When a carbon–silicon defect pair (C_N–Si_Al) in w-aluminium nitride (charge +1, spin 1/2, about Cs symmetry, nucleus: Al with 3 N at 1.86 to 1.87 Å and 1 C at 2.11 Å, 2.11 Å from the atom with the most spin) is calculated with HSE06 (remark: the isotropic part lacks core polarization), the principal ²⁷Al hyperfine coupling of smallest magnitude is 1.64 MHz, the ²⁷Al principal hyperfine constant A_ii (middle in magnitude) is 2.15 MHz and the largest-magnitude principal value of the ²⁷Al hyperfine tensor is 49.1 MHz.
When Sr on Hf's site in HfO2 in Pca21 (net spin 1 μB at charge +1 and 0 μB at charge 0) is calculated with DD-r²SCAN (remark: the same atoms are lower as another defect; from an extrapolated curve; such values missed their lab check), the Franck–Condon energy E_FC in final charge state +1, from the ground-state geometry of initial charge state 0 is 1.26 eV and the Huang–Rhys factor for lattice relaxation after the charge-state change 0 → +1, evaluated in charge state +1 is 38.
When interstitial O in amorphous In-Zn oxide (In:Zn = 2:1) (at a site where it rests at charge 0 as a peroxide ion, with O bonded to In at 2.16 Å, In at 2.36 Å, In at 2.43 Å, In at 2.57 Å, and O bonded to In at 2.20 Å, In at 2.31 Å) is calculated with HSE06 (remark: a learned potential made the glass; not checked against measurements, and a related check on crystals missed; the RPA puts such levels lower in energy; one site in one model; includes a lasting rearrangement of the glass), the E_CBM - E(0/2-) is 0.59 eV.
We ran PBEsol on r²SCAN geometries on vacancy-mediated manganese diffusion in hexagonal NbB2 (niobium diboride) in P6/mmm (substitutional on the Nb site, paired with V_Nb) and found that its transition-state manganese magnetic moment is 1.71 Bohr magnetons.
When the etch step CH3F(g) → CH3 (on 1 O) + F (on 3 La), with the surface's La-O formed (CH3F breaking its C-F bond) on bare hexagonal La2O3(0001) (1.20 nm² cell) is calculated with rev-vdW-DF2//r²SCAN+rVV10 (remark: not checked against measurements), the E(TS) − E(adsorbed reactants) is 1.84 eV, the saddle-point energy relative to the separated-reactant asymptote is 1.48 eV and the ΔE‡_rev is 2.90 eV.
We ran r2SCAN on interstitially incorporated Zn in amorphous La2O3 (q = +1, average of the lowest-energy sites of the cells) (remark: this method missed its lab check; a learned potential made the glass; charge or spin leaves the guest in some cells) and found that its shortest Zn–X distance (X = any atom) is 1.95 Å.
We ran r2SCAN on interstitial Pt in PbZrO3 in Pbam and found that its QTAIM charge of the Pt atom with the defect in the +4 charge state is 0.86 e, its QTAIM charge of the Pt atom with the defect in the +3 charge state is 0.81 e, its QTAIM charge of the Pt atom with the defect in the +2 charge state is 0.68 e, its QTAIM charge of the Pt atom with the defect in the 0 charge state is -0.17 e, its QTAIM charge of the Pt atom with the defect in the -2 charge state is -0.97 e and its QTAIM charge of the Pt atom with the defect in the -4 charge state is -1.16 e.
We ran r²SCAN+rVV10 on (Ba, Ta):Hf0.5Zr0.5O2, antipolar orthorhombic Pbca, Ba/(all cations) = 6.25%, Ta/(all cations) = 12.5% (zero stress, one Hf13Zr13Ta4Ba2O64 special quasirandom structure (SQS)) and found that its mean q_B(Ta) is 3.02 e, its mean q_B(Hf) is 2.73 e, its mean q_B(Zr) is 2.68 e, its mean q_B(Ba) is 1.53 e and its mean q_B(O) is -1.34 e.
When a Cl atom (in AlCl2; bonded to Al) of reacted AlCl3 (split into AlCl2 (on O and Zn) and Cl (on Zn)) on hydroxylated w-ZnO(0001) with a bridging OH coverage of 5.6 nm⁻² (surface coverage 0.92 nm⁻²) is calculated with r²SCAN ΔSCF on r²SCAN+rVV10 geometries (remark: its lab check passed, but had no case like this; the slab has an unscreened polarization field; the slab's own field lowers the top's lines by roughly 0.2 eV against the substrate's; other products may be lower), the Cl 2p3/2 core-level binding energy (CLBE, from the surface's pre-adsorption vacuum level, aligned to one measured peak) is 202.37 eV.
We ran r²SCAN molecular dynamics on one impact of a neutral 25 eV Ar atom on Si(100)-(2×1), with one Cl on each dimer atom, after 3.4 exchanges per nm² of Cl for F (incident along the normal, on a line that passes 1.55 Å from F 1.5 Å above the top and 1.89 Å from Si at the top, slab at 0 K, depths below the host's highest atom, negative above it) (remark: one trajectory, not a mean) and found that its instantaneous separation r between the projectile and its nearest neighbour at 1.2 fs is 3.41 Å, its instantaneous separation r between the projectile and its nearest neighbour at 7.1 fs is 2.85 Å, its instantaneous separation r between the projectile and its nearest neighbour at 13 fs is 2.34 Å, its instantaneous separation r between the projectile and its nearest neighbour at 19 fs is 1.96 Å, its instantaneous separation r between the projectile and its nearest neighbour at 25.2 fs is 1.88 Å and its instantaneous separation r between the projectile and its nearest neighbour at 31.8 fs is 2.23 Å.
When O vacancy in amorphous In–Hf–O with a cation ratio In:Hf of 5:1 (averaged across sites) is calculated with HISS (remark: a learned potential made the glass; leaves out levels buried in the valence band, so may be too shallow; some of its traps are shallow in r2SCAN, and may ionise in a larger cell), the occupied Kohn–Sham defect level relative to the CBM, q = 0 is -1.54 eV.
When Y on Rh's site in Rh in Fm-3m is calculated with optB86b-vdW on r²SCAN geometries (remark: not checked against measurements), the dissolution energy of Y, referenced to bulk Y is -1.00 eV.
We ran r2SCAN on the Si primary knock-on atom (PKA) in hexagonal SiC (carborundum) in P63mc (4H polytype, single trajectory of a 61.6 eV PKA on one of the inequivalent sites, coordinated by 4 C, 192-atom supercell at 0 K, recoil direction about 3° from [0001] and 3° from the direction to a bonded neighbor, impact parameter 0.1 Å with the C atom 1.9 Å ahead) (remark: not checked against measurements) and found that its trajectory's peak potential energy above that of the defect-free crystal is 46.61 eV.
We ran PBE0-D3(BJ)//ωB97X-D3(BJ) on the gas-phase protolysis W((CH3)3CN)2(N(CH3)2)2 + N2H4 → W((CH3)3CN)2(N(CH3)2)(NH2NH) + HN(CH3)2 (remark: the same calculation in ωB97M-V missed its lab check on activation energies) and found that its enthalpy of the singlet transition state relative to the separated reactants at 298 K is 28.3 kJ mol⁻¹.
When Si on Ga's site at the Ga core of the perfect 60° dislocation in GaAs in F-43m (Burgers vector 1/2⟨110⟩, line along ⟨110⟩, glide plane (111), core structure: glide set, with a 5/7 ring and a single period, one defect per 16.0 Å of line) is calculated with HSE06 on r²SCAN geometries (remark: the same calculation in r2SCAN missed its lab check in Si; includes the potential of a charged line, which depends on the cell), the defect–dislocation binding energy at midgap E_F, q = -1 at the core and q = +1 in the bulk, positive for attraction is 0.43 eV and the binding energy to the dislocation in charge state +1 (positive = attractive) is 0.42 eV.
We ran rev-vdW-DF2 on Zr(CH3CH(CH2)CH3)F3 adsorbed on Al-terminated D023-ZrAl3(110) (remark: this method missed its lab check) and found that its E_f (vs. Zr(s), CH4(g), HF(g), H2(g)) is -4.46 eV.
We ran rev-vdW-DF2 on r²SCAN+rVV10 geometries on one N2 molecule on free-standing pristine graphene (remark: r2SCAN+rVV10 missed its lab check on the few such cases measured; bonds of the sheet break open; one such state, which may not be the lowest) and found that its E(chemisorbed) − E(free gas) is 6.17 eV.
We ran transition-state theory with Eckart tunneling on ωB97M-V//ωB97X-D3(BJ) on MoO2I2 + BCl3 → MoO2ClI + BCl2I (gas-phase ligand exchange) (remark: not checked against measurements; a lower saddle may exist) and found that its common logarithm of the limiting high-pressure reaction probability per collision at 100 °C is -14.0, its common logarithm of the limiting high-pressure reaction probability per collision at 200 °C is -12.2, its common logarithm of the limiting high-pressure reaction probability per collision at 300 °C is -11.0 and its common logarithm of the limiting high-pressure reaction probability per collision at 400 °C is -10.1.
We ran RPBE//r²SCAN+rVV10 on the reaction Ga(C2H5)2* → GaH(C2H5)* + C2H4(g) (β-hydride elimination; the group's β H atom goes to the Ga atom that bore the alkyl) at the two atoms of one dimer (Ge-Ga(C2H5)2 and Ge-H) on otherwise H-covered Si(001)-2×1, with its top layer of Ge (2.36 nm² supercell) (remark: not checked against measurements) and found that its reaction barrier is 1.36 eV, its reverse barrier height measured from the adsorbed product state is 0.41 eV and its maximum rise in energy from any state to a later one on the full reaction and desorption profile is 1.36 eV.
When an O atom (neighbours Zn at 1.93 Å (which has 4 O), Zn at 1.97 Å (4 O), Zn at 2.02 Å (4 O), Ga at 2.07 Å (5 O)) in amorphous gallium zinc oxide with an atomic Ga:Zn ratio of 1:2 (defect-free, melt-quenched sample 7, broadened by 1 eV, energy scale aligned to the experimental peak of ZnO) is calculated with LAK with a full core hole on r²SCAN geometries (remark: such values missed their lab check; a learned potential made the glass), the X-ray absorption onset E_onset at the O K edge (0.25 Mb criterion) is 532.13 eV, the O K-edge absorption centroid position in the 528–548 eV window is 538.65 eV, the 1st peak energy in O K-XANES (of 2 peaks) is 534.2 eV and the O K-edge XAS peak position (peak 2 of 2) is 539.0 eV.
We ran r2SCAN on amorphous Ta40W35Si25 with one W atom replaced by Si (arithmetic mean over sites) (remark: not checked against measurements; a learned potential made the glass; only 1 site gave a value; sites were chosen for an easy hop of the host's atom) and found that its attractive interaction energy with a neighbouring W vacancy (negative if repulsive) is 0.31 eV, its E_m into a neighbouring V_W is 1.74 eV and its vacancy-hop activation energy relative to W self-diffusion (migration barrier difference minus binding energy) is -1.35 eV.
We ran HSE06 on a tungsten interstitial defect in cubic scandium(III) oxide in Ia-3 (remark: a lower state may be missing; spin-orbit coupling matters here, and is left out; less sure for a partly filled d or f shell; an unsure finite-size correction; the host's gap may be too narrow; this method missed its lab check) and found that its E(6+/5+) - E_VBM is 1.65 eV and its E_CBM - E(6+/5+) is 4.06 eV.
When GaH(CH3)2 + SiH4 → GaH2(CH3) + SiH3CH3 (gas-phase ligand exchange) is calculated with transition-state theory with Eckart tunneling on ωB97M-V//ωB97X-D3(BJ) (remark: not checked against measurements), the common logarithm of the limiting high-pressure reaction probability per collision at 100 °C is -21.0, the common logarithm of the limiting high-pressure reaction probability per collision at 200 °C is -17.5, the common logarithm of the limiting high-pressure reaction probability per collision at 300 °C is -15.2 and the common logarithm of the limiting high-pressure reaction probability per collision at 400 °C is -13.5.
When the reaction SiH2I2* → SiH2I* + I* on Si-terminated tetragonal WSi2(112) precovered with 5.6 I per nm² (1.24 nm² cell) is calculated with rev-vdW-DF2 (remark: this method missed its lab check on clean surfaces' barriers; the layer has a lower arrangement that the search missed; the surface itself rearranges; the layer rearranges into a higher form than its reference, and a lower one may exist; may include a further rebuilding of the surface), the TS energy vs. gas-phase reactant is 1.20 eV and the transition-state energy relative to that on the clean surface, both referenced to the gas phase is 1.67 eV.